Simulation summary

According to BEEF-vdW, RhPd3Ca2Ge2P2 [C2, #5] has a ΔEf of -0.75 eV/atom.
At the HSE06 level, Al4AgTi3 [P2/m, #10] shows a near-Fermi-level density of states (DOS, window half-width ≈ 0.4 eV) of 0.510 states/eV per atom, a G_VRH of 45.91 GPa, an isotropic Young's modulus in the Voigt–Reuss–Hill (VRH) scheme of 121.6 GPa and a νH of 0.324.
According to PBEsol, Fe substituting for Co (next to 9 Co and 3 Ni) in Co3PdNi [R3m] (8.33% Fe) has a near-Fermi-level density of states (DOS, window half-width ≈ 0.4 eV) of 1.090 states/eV per atom, a spin polarisation near the Fermi level of -62.19 % and a maximum local spin moment of 2.723 μ_B.
According to SCAN, a neutral Al interstitial in AlIn6Sb7 [Imm2, #44] (28-atom supercell) has a computed gap between the highest occupied and lowest unoccupied levels of 0.000 eV.
At the r2SCAN level, the (001) BaSiTe3 surface [P-1, #2] (7.9 Å thick film) shows an ionisation energy of 5.27 eV.
According to PBEsol, a neutral N interstitial in MnSr3N3 [Cmcm, #63] (28-atom supercell) has a total spin moment per cell of 1 μ_B and a maximum local spin moment of 1.321 μ_B.
According to TM, the (10-10) SrRa2Po3 surface [P-3m1, #164] (13.1 Å thick film) (remark: doubtful: the cell's symmetry or starting geometry may have kept it from a lower structure) has an ionisation energy of 3.71 eV.
At the SevenNet-0 (machine-learned potential) level, Al3NiPtRh [P4mm, #99] shows a G_VRH of 25.62 GPa, an isotropic Young's modulus in the Voigt–Reuss–Hill (VRH) scheme of 73.21 GPa, an elastic modulus C11 of 191.2 GPa, an elastic modulus C12 of 172.5 GPa, an elastic modulus C13 of 161.6 GPa and an elastic modulus C33 of 175.5 GPa.
According to r²SCAN+SOC, Au2Nb [P6/mmm, #191] has a near-Fermi-level density of states (DOS, window half-width ≈ 0.4 eV) of 0.344 states/eV per atom.
Experiment gives CuGaTe2 (I-42d) a band gap of 1.23 eV (chalcopyrite). At the HSE06 level, chalcopyrite copper gallium telluride shows a computed width of the largest electronic gap close to EF of 1.326 eV and a computed gap between the highest occupied and lowest unoccupied levels of 1.326 eV.
At the HSE06+D3 level, a freestanding sheet of ordered HfSe1.5Te0.5 [Pm, #6] (2-layer) shows a computed Eg^dir of 0.659 eV.
At the PBEsol+DMFT level, an Ir-for-Co substitution in CoMgGe [P4/nmm, #129] (1 out of 8) shows a largest screened d-shell local moment in the paramagnetic phase of 0.183 μ_B and a max. instantaneous d moment of 1.373 μ_B.